[HSE] TaNbW2C3 (R3m), neutral Ta vacancy, 28-atom cell: density of states within about 0.4 eV of the Fermi energy = 0.302 states/eV per atom
[mBEEF] MgSc2Zn (P4mm): density of states within about 0.4 eV of the Fermi energy = 0.897 states/eV per atom
[HSE] Ti2WIn (P4/mmm), neutral W_Ti defect, 32-atom host supercell: density of states within about 0.4 eV of the Fermi energy = 0.433 states/eV per atom
[HSE] Zr4TiC5 (C2/m): density of states within about 0.4 eV of the Fermi energy = 0.111 states/eV per atom
[GGA-PBEsol] WGe2 (I4/mmm), Pt_W defect, substitution level 1/9: density of states within about 0.4 eV of the Fermi energy = 0.285 states/eV per atom
[r²SCAN] Rh2In2Sn (P4/mbm), Si_Sn defect, substitution level 1/6: density of states within about 0.4 eV of the Fermi energy = 0.427 states/eV per atom
[optB88-vdW] orthorhombic Cu2GeSe3, Cd_Ge defect, substitution level 1/5: density of states within about 0.4 eV of the Fermi energy = 0.321 states/eV per atom
[mBEEF] Ca5Ir3O12 (P-62m), Sr_Ca defect (6-fold site), substitution level 1/10: density of states within about 0.4 eV of the Fermi energy = 0.511 states/eV per atom
[MGGAC] PdAu6 (P4/mmm): density of states within about 0.4 eV of the Fermi energy = 0.268 states/eV per atom
[AM05] Mg4Rh3Ni (R-3m), Zn substituting for Mg (next to 3 Ni and 5 Rh), 1 in 16: density of states within about 0.4 eV of the Fermi energy = 0.643 states/eV per atom
[GGA-PBEsol] ZrIrRhIn (I-4m2), Cu_Ir defect, substitution level 1/8: density of states within about 0.4 eV of the Fermi energy = 0.381 states/eV per atom
[mBEEF] TaMo4Si3 (C2/c): density of states within about 0.4 eV of the Fermi energy = 0.612 states/eV per atom